We ran r²SCAN on the CaIrMg2(0 1 0) surface in Cmcm (10.2 Å film) and found that its surface energy σ is 0.68 J/m².

We ran HSE06 on the (101) surface of Ba3Ti2O6 in I4/mmm (11.7 Å film) (remark: doubtful: it includes the strain energy of another functional's geometry) and found that its surface energy σ is 0.81 J/m².

We ran MACE-MPA-0 (machine-learned potential) on the (101) surface of Sc3Co2Zn in P4/mmm (11.8 Å film) and found that its surface energy σ is 1.72 J/m².

When the Ba2InPt2(0 1 0) surface in C2/c (9.3 Å film) is calculated with HSE06 (remark: doubtful: it includes the strain energy of another functional's geometry), the surface energy σ is 0.75 J/m².

When the (100) surface of KNa4I5 in Immm (9.2 Å film) is calculated with WC (remark: doubtful: it includes the strain energy of another functional's geometry), the surface energy σ is 0.20 J/m².

When the (010) surface of BaAg5Ga2 in Immm (7.5 Å film) is calculated with WC (remark: doubtful: it includes the strain energy of another functional's geometry), the surface energy σ is 0.93 J/m².

We ran PBEsol on the (100) surface of CaPdBi in Pnma (14.8 Å film) and found that its surface energy σ is 0.92 J/m².

When the (001) surface of TaPt2 in I4/mmm (4.2 Å film) is calculated with LDA, the surface energy σ is 2.88 J/m².

When the Au2Sb(11-20) surface in P63/mmc (6.2 Å film) is calculated with rev-vdW-DF2 (remark: doubtful: it includes the strain energy of another functional's geometry), the surface energy σ is 0.92 J/m².

We ran PET-OMat-S (machine-learned potential) on the (100) surface of V5Pd7 in C2/m (4.1 Å film) and found that its surface energy σ is 1.98 J/m².

We ran HSE06 on the Ca2MgN4W(1 1 0) surface in Pmn21 (9.5 Å film) and found that its surface energy σ is 0.78 J/m².

We ran PBEsol on the HfNTi(11-20) surface in P3m1 (15.5 Å film) and found that its surface energy σ is 2.40 J/m².

We ran WC on the Au2GaTe3(0 1 0) surface in Cc (13.1 Å film) (remark: doubtful: it includes the strain energy of another functional's geometry) and found that its surface energy σ is 0.39 J/m².

We ran r2SCAN+SOC on the BaMg5Pt2(0 1 0) surface in Immm (8.2 Å film) and found that its surface energy σ is 0.77 J/m².

We ran HISS on the Au4Fe(0 0 1) surface in I4/mmm (9.9 Å film) (remark: doubtful: it includes the strain energy of another functional's geometry) and found that its surface energy σ is 0.93 J/m².

When the Ge4Rh(10-10) surface in P3121 (3.6 Å film) is calculated with HSE06 (remark: doubtful: it includes the strain energy of another functional's geometry), the surface energy σ is 1.02 J/m².

We ran HSE06 on the AlB6Hf2(10-10) surface in P6/mmm (4.6 Å film) (remark: doubtful: it includes the strain energy of another functional's geometry) and found that its surface energy σ is 3.53 J/m².

When the Ba2HfO4(0 0 1) surface in I4/mmm (6.7 Å film) is calculated with r²SCAN, the surface energy σ is 0.60 J/m².

We ran PBEsol on the (010) surface of Ta5Rh in Cmmm (20.3 Å film) and found that its surface energy σ is 3.02 J/m².

We ran r²SCAN on the CMo2Ta(11-20) surface in P63/mmc (4.5 Å film) and found that its surface energy σ is 2.90 J/m².

We ran PBEsol on the (101) surface of Ca4La2As3O2 in I4/mmm (13.3 Å film) and found that its surface energy σ is 0.82 J/m².

When the CuGe4Zr2(0 0 1) surface in Cmcm (9.4 Å film) is calculated with r²SCAN, the surface energy σ is 1.58 J/m².

We ran r²SCAN on the (001) surface of Sc4FeBi in C2/c (10.3 Å film) and found that its surface energy σ is 1.35 J/m².

When the ordered Hg0.6Zn0.4Te(1 0 0) surface in I-4m2 (8.9 Å film) is calculated with Stillinger-Weber (force field), the surface energy σ is 0.52 J/m².

When the β-strontium carbodiimide(11-20) surface (5.9 Å film) is calculated with r²SCAN, the surface energy σ is 0.68 J/m².

When the (010) surface of BaMgO2 in Pnma (6.9 Å film) is calculated with r²SCAN (remark: doubtful: it includes the strain energy of another functional's geometry), the surface energy σ is 0.86 J/m².

We ran PBEsol on the Al5Pd6(0 0 1) surface in Immm (6.4 Å film) and found that its surface energy σ is 1.42 J/m².

When the C4OTi5(0 1 0) surface in Immm (8.5 Å film) is calculated with MACE-MPA-0 (machine-learned potential), the surface energy σ is 2.01 J/m².

When the CuPt2Y(1 0 0) surface in I4/mmm (10.2 Å film) is calculated with HSE03 (remark: doubtful: it includes the strain energy of another functional's geometry), the surface energy σ is 1.54 J/m².

We ran HISS on the PtRh3(1 0 0) surface in I4/mmm (7.6 Å film) (remark: doubtful: it includes the strain energy of another functional's geometry) and found that its surface energy σ is 2.72 J/m².

We ran r²SCAN on the InRh5Sc4(1 1 0) surface in P4/mmm (4.5 Å film) and found that its surface energy σ is 1.57 J/m².

When the (11-20) surface of Au6AgSn8 in R-3 (8.1 Å film) is calculated with r2SCAN+SOC (remark: doubtful: it includes the strain energy of another functional's geometry), the surface energy σ is 0.56 J/m².